gaseous AlClI (name: chloroiodoaluminium) was studied in PBE0-D3(BJ)//ωB97X-D3(BJ) (remark: not checked against measurements), where its vertical ionization energy equals 8.40 eV, its vertical electron affinity equals 1.81 eV, its adiabatic electron affinity equals 2.40 eV and its anion vertical detachment energy equals 2.84 eV.
Within ωB97M-V//ωB97X-D3(BJ), gaseous MoCl2(CO)3 (name: tricarbonyldichloromolybdenum) (remark: not checked against measurements; a ground state's spin is unsure) is found to have a vertical ionization energy of 8.77 eV, an adiabatic ionization energy of 8.02 eV, a vertical electron affinity of 2.30 eV and an adiabatic electron affinity of 3.15 eV.
gaseous AlMe(acac) (name: (acetylacetonato)(methyl)aluminium) was studied in PBE0-D3(BJ)//ωB97X-D3(BJ) (remark: not checked against measurements), where its vertical ionization energy equals 6.13 eV, its adiabatic ionization energy equals 4.95 eV and its vertical electron affinity equals 0.44 eV.
gaseous RhCl(NH2) (name: amidochlororhodium) was studied in CCSD(T)//ωB97X-D3(BJ) (remark: not checked against measurements; a ground state's spin is unsure; spin-contaminated), where its vertical ionization energy equals 8.91 eV and its vertical electron affinity equals 1.92 eV.